Calculated properties

According to r2SCAN+rVV10//rev-vdW-DF2, MoH2Cp2 adsorbed on Mo(110) precovered with 6.8 O per nm² (surface cell area 1.75 nm²) (remark: the same calculation in rev-vdW-DF2 missed its lab check on clean surfaces; an adsorbate's ring lies on the surface, and has nearly left its metal) has an adsorption energy (negative values indicate binding) of -4.38 eV.